crystal	space group	case	method	acceptor level (0/−) above Ev [eV]	acceptor level (0/−) below Ec [eV]	double acceptor level (−/2−) above Ev [eV]	double acceptor level (−/2−) below Ec [eV]	triple acceptor level (2−/3−) above Ev [eV]	triple acceptor level (2−/3−) below Ec [eV]
tetragonal MgInAlTe4	No. 82	Al vacancy	HSE	0.96	1.23	1.26	0.92	1.70	0.48